Simulation summary

According to HSE06 hybrid DFT, CdHg3S2Te2 (R3m) (+2% uniaxial strain along [1-100], other dimensions held) has a computed band gap of 0.00 eV.
At the HSE06+D3(BJ) level, TiTeSe2 (Pm) (+3.6% uniaxial strain along [100]) shows a computed band gap of 0.00 eV.
At the r2SCANh level, rhombohedral ordered Cd₀.₈Zn₀.₂Se₀.₂Te₀.₈ (R3m) shows a computed band gap of 1.39 eV.
According to WC, rhombohedral CsScSSe (R3m) has a computed band gap of 1.35 eV.
At the HSE06 hybrid DFT level, RhMnNi2Se8 (C2/m) (at 2 GPa) (remark: not the ground state) shows a computed band gap of 0.00 eV.
Measurements on SiC (4H, P63mc) find a band gap of 3.2 eV (indirect). At the r2SCAN meta-GGA level, monoclinic SiC (Cm) shows a computed band gap of 0.00 eV.
According to HISS, hexagonal V₄ZnAlC₂ (P-6m2) (+3% uniaxial deformation along [1-100], cell otherwise fixed) has a computed band gap of 0.00 eV.
At the HSE06 hybrid DFT level, hexagonal Bi₂Ge₃O₉ (P6₃/m) shows a computed band gap of 4.49 eV.
According to HSEsol, orthorhombic MnFePdNi₅ (Amm2) has a computed band gap of 0.00 eV.
According to LC-ωPBE, Cu2MnHfS4 (I-42m) has a computed band gap of 7.58 eV.
According to GGA-PBEsol, orthorhombic AgLiIn₂Te₄ (Fmm2) has a computed band gap of 0.44 eV.
At the rVV10 level, C12H12N2Te2 (P-1) (at 8 GPa) shows a computed band gap of 0.76 eV.
At the GGA-PBEsol level, monoclinic TiNb₄ (C2/m) shows a computed band gap of 0.00 eV.
At the SCAN level, cubic RbBaP (F-43m) shows a computed band gap of 1.28 eV.
At the HSE06 hybrid DFT level, Sn2Si4GeC (Pm) (at 1.5 GPa) shows a computed band gap of 0.00 eV.
According to HSE06 hybrid DFT, orthorhombic Al₂STe₂ (Imm2) has a computed band gap of 3.29 eV.